First-principles data

W at the Σ11 (113)[1-10] symmetric tilt grain boundary in bcc Mo, one solute atom per 0.99 nm²
functional: RPBE
remark: only its sign in r2SCAN was checked against measurements
change in Griffith work of interfacial separation per solute atom (Rice-Wang, negative if embrittling), solute at the energetically preferred site on either fracture surface: -0.02 eV